Calculated properties

An O interstitial in monoclinic HfO2 (net spin 1 μB at charge -1 and 0 μB at charge -2) was studied in HSE (remark: one charge is never the lowest (negative U)), where its configuration-coordinate difference ΔQ between the q = -1 and q = -2 equilibrium geometries equals 4.33 amu^½ Å and its peak atomic displacement for the -1/-2 charge-state pair equals 0.37 Å.
The B–vacancy complex (B_Si–V_C) in 4H-SiC (on the hexagonal site of C and the quasi-cubic site of Si, net spin 0 μB at charge +1 and 1 μB at charge 0, in a metastable form at charge +1) was studied in DD-r²SCAN, where its configuration-coordinate difference ΔQ between the q = +1 and q = 0 equilibrium geometries equals 1.49 amu^½ Å and its peak atomic displacement for the +1/0 charge-state pair equals 0.16 Å.